DFT results

Task: estimate the RPBE result for the asymmetric 45.0° tilt grain boundary about [110], (-2 2 7)/(-5 5 3) in fcc Cu (remark: not checked against measurements; a lower structure may exist; may depend on the cell's size).
Answer: γGB 0.62 J m-2

Q: What does DFT-r2SCAN give for the asymmetric 35.4° grain boundary (1 -4 1)/(-11 -4 5) (Σ27) in fcc Ir (remark: not checked against measurements)?
A: The γGB is 1.98 J m-2.

Task: estimate the RPBE result for the Σ83 (735)[11-2] symmetric tilt grain boundary in bcc Mo (remark: the same calculation in r2SCAN missed its lab check).
Answer: γGB 1.883 J m-2

Task: estimate the DFT-PBEsol result for the Σ33 (554)[1-10] symmetric tilt grain boundary in fcc Al (remark: the same calculation in r2SCAN missed its lab check).
Answer: γGB 0.383 J m-2